Computed values

ordered In0.4Ga0.6P0.8As0.2 in R3m by GFN1-xTB (tight binding) -> lowest zone-center optical phonon frequency (negative if imaginary) 27.52 cm-1